Calculated properties

a-SiO2/1L-MoS2 heterostructure, model's 16 Mo atoms bonded to six S in the monolayer MoS2 in a stack | PBEsol on HSE06+D3(BJ) geometries (remark: atoms' shifts narrowly missed their lab check; one small model of the interface) | mean initial-state Mo 3d binding-energy shift (relative to the mean line inside the monolayer MoS2) 0.00 eV | lowest initial-state Mo 3d binding-energy shift (relative to the mean line inside the monolayer MoS2) -0.04 eV | highest initial-state Mo 3d binding-energy shift (relative to the mean line inside the monolayer MoS2) 0.04 eV